Task: estimate the r²SCAN+D3(BJ) result for neutral antisite Sn on the Hf sublattice (Sn_Hf) in HfSnS₂Te₂ (space group #156) (simulation box of 24 atoms).
Answer: N(E) within ~0.4 eV of EF 0.239 states/eV per atom

Q: What does r²SCAN-L give for neutral O in an interstitial position (Oᵢ) in MgY₃N (space group #221) (simulation box of 40 atoms)?
A: The N(E) within ~0.4 eV of EF is 0.764 states/eV per atom.